Simulation summary

When anti-ThCr2Si2-type BiEr2O2 (space group I4/mmm) is calculated with Meep, on r2SCAN, the wire-grid extinction ratio at 365 nm is 10.0 dB and the wire-grid transmittance at 365 nm is 79 %.

We ran r2SCAN on AuRuLa2 (space group Amm2) and found that its volume is 25.7 Å³ per atom.

When the (001) surface of Cu2ZnSiSe2S2 (space group C2) is calculated with r2SCAN+rVV10 (remark: may be polar), the surface energy is 0.71 J/m².

When Co19Si8B4 (space group C2) is calculated with r2SCAN, the depth of absorption at 30.4 nm by TDDFT is 21.5 nm, the depth of absorption at 58.4 nm by TDDFT is 7.6 nm, the reflectance at 30.4 nm by TDDFT is 0.93 % and the reflectance at 58.4 nm by TDDFT is 25.0 %.

When Bi2BaO6 (space group P-31m) is calculated with HSE06, on the structure from r2SCANh, the electronic permittivity in HSE06 is 3.70.

Measurements on Mg2Ge (Fm-3m) find an electronic permittivity of 13.9. When antifluorite Mg2Ge (space group Fm-3m) is calculated with r2SCAN, the electronic permittivity is 12.95, the lowest optical vibration at Γ is 222 cm⁻¹, the highest vibration at Γ, with the longitudinal shift is 272 cm⁻¹ and the largest principal static permittivity is 19.39.

When Li2MgSi (space group P-43m) is calculated with r2SCAN, the lattice thermal conductivity along a at 300 K by the Boltzmann equation in r2SCAN is 3.50 W/(m K), the lattice thermal conductivity along b at 300 K by the Boltzmann equation in r2SCAN is 3.50 W/(m K), the lattice thermal conductivity along c at 300 K by the Boltzmann equation in r2SCAN is 3.50 W/(m K), the free path beyond which half of the heat is carried at 300 K by the Boltzmann equation in r2SCAN is 13.5 nm, the mean lattice thermal conductivity with one isotope of each element at 300 K by the Boltzmann equation in r2SCAN is 3.53 W/(m K) and the share of the heat-carrying phonons' scattering that is by four-phonon collisions in r2SCAN at 300 K is 11.7 %.

We ran r2SCAN on Zn4Ni15Mn (space group P4/mmm) and found that its largest atomic moment is 3.46 μB, its magnetisation is 0.56 T, its size of the spin polarisation at Fermi level is 50 % and its lead of parallel spins over the best other order is 9 meV per magnetic atom.

When KAlTe2 (space group I4/mcm) is calculated with B3LYP, of the electrons alone, at long wavelengths, the birefringence is 0.270 and the refractive index is 2.245.

When SrNi2Sn2 (space group P4/nmm) is calculated with r2SCAN+rVV10, the energy of formation is -0.42 eV per atom.

When Mo5Cu4O17 (space group P-1) is calculated with r2SCAN+U, the shear modulus is 29 GPa and the Young's modulus is 78 GPa.

We ran r2SCAN on Co23Zr6 (space group Fm-3m) and found that its shear modulus is 88 GPa and its Young's modulus is 226 GPa.